Simulation summary

Task: estimate the PBE result for SiGeN2O [Cc] (+1% uniaxial strain along [100]).
Answer: me* 0.42 m_e

Task: estimate the PBE result for AgCrTe2 [R3m] (+1% biaxial strain in the (0001) plane).
Answer: largest single-site spin moment (m_max) 3.065 μB, energy difference ΔE with respect to the unstrained lattice 1.003 meV per atom and average of the two in-plane principal stresses (tension taken as positive) 0.576 GPa

Task: estimate the PW91 result for BaAl2 [Fd-3m] (remark: without LO-TO splitting).
Answer: highest Γ-point phonon frequency 238 1/cm

Task: estimate the PBEsol result for CaSc2ZrO6 [P4/mmm].
Answer: me* 0.74 m_e